Computed values

Crystal  Space group  Theory  Remark  Bulk modulus B0 [GPa]
Ru₆MnV₅  Cmmm  GGA-PBEsol  not the ground state  266